First-principles data

formula, symmetry, theory, result
AgIn₅, "P4/mmm, no. 123", r2SCAN meta-GGA, product of resistivity and electron mean free path along the least favourable axis 8.73 ×10⁻¹⁶ Ω m²
BaAu2InSe4, I222, r²SCAN+rVV10, product of resistivity and electron mean free path along the least favourable axis 54.1 ×10⁻¹⁶ Ω m²
Hf3Ti4Sn2, C2/m, r2SCAN meta-GGA, product of resistivity and electron mean free path along the least favourable axis 66.9 ×10⁻¹⁶ Ω m²
BaSc2Sn2O, P4/mmm, r2SCAN meta-GGA, product of resistivity and electron mean free path along the least favourable axis 51.2 ×10⁻¹⁶ Ω m²
Y₄GaBi, "C2/c, no. 15", r2SCAN meta-GGA, product of resistivity and electron mean free path along the least favourable axis 55.4 ×10⁻¹⁶ Ω m²; spin polarization of the current -1 %
Ni₅Zn, "P-62m, no. 189", r2SCAN meta-GGA, product of resistivity and electron mean free path along the least favourable axis 7.88 ×10⁻¹⁶ Ω m²; spin polarization of the current 64 %
Na₃PaNp₂S₆, "C2/m, no. 12", r2SCAN meta-GGA, product of resistivity and electron mean free path along the least favourable axis 134 ×10⁻¹⁶ Ω m²; spin polarization of the current 100 %
Fe₂CrAl, "P4mm, no. 99", r2SCAN meta-GGA, product of resistivity and electron mean free path along the least favourable axis 32.0 ×10⁻¹⁶ Ω m²